First-principles data

tetragonal CrO$_5$P in P4/n
functional: r²SCAN+DMFT at 600 K with no U on the anions, paramagnetic, at long wavelengths
static electronic refractive index (DFT+DMFT): 2.29

hexagonal perovskite Ru$_2$MgBa$_3$O$_9$, double counting: following, bands: r2scan, kelvin: 600, wavelength: 633
functional: r²SCAN+DMFT at 600 K with a U on the anions, paramagnetic, at long wavelengths
static electronic refractive index (DFT+DMFT): 2.40

FeSbO4 in Cmmm
functional: PBEsol+DMFT at 600 K with no U on the anions, paramagnetic, at long wavelengths
static electronic refractive index (DFT+DMFT): 2.131

trigonal Ta$_2$Mn$_4$O$_9$ in P$\bar{3}$c1
functional: PBEsol+DMFT at 600 K with no U on the anions, paramagnetic, at long wavelengths
static electronic refractive index (DFT+DMFT): 2.152

cubic FeMg$_6$O$_8$ in Fm$\bar{3}$m
functional: PBEsol+DMFT at 600 K with no U on the anions, paramagnetic, at long wavelengths
static electronic refractive index (DFT+DMFT): 2.075

tetragonal MnCaSe$_2$ in P$\bar{4}$m2
functional: r²SCAN+DMFT at 600 K with no U on the anions, paramagnetic, at long wavelengths
static electronic refractive index (DFT+DMFT): 2.12

monoclinic WNiO$_4$ in P2/c
functional: r²SCAN+DMFT at 600 K with no U on the anions, paramagnetic, at long wavelengths
static electronic refractive index (DFT+DMFT): 2.31

CaFeO2 in R-3m
functional: PBEsol+DMFT at 600 K with no U on the anions, paramagnetic, at long wavelengths
static electronic refractive index (DFT+DMFT): 2.038

Li4Ni3Sn3Sb2O16 in Cm
functional: r²SCAN+DMFT at 600 K with no U on the anions, paramagnetic, at long wavelengths
static electronic refractive index (DFT+DMFT): 2.019

tetragonal spinel Mn$_3$O$_4$
functional: PBEsol+DMFT at 600 K with no U on the anions, paramagnetic, at long wavelengths
static electronic refractive index (DFT+DMFT): 2.17
measured: refractive index = 2.46 (tetragonal, 293 K)

double perovskite CrMn$_2$SbO$_6$
functional: PBEsol+DMFT at 600 K with no U on the anions, paramagnetic, at long wavelengths
static electronic refractive index (DFT+DMFT): 2.205

α-FeNaO$_2$ in R$\bar{3}$m
functional: PBEsol+DMFT at 600 K with no U on the anions, paramagnetic, at long wavelengths
static electronic refractive index (DFT+DMFT): 1.798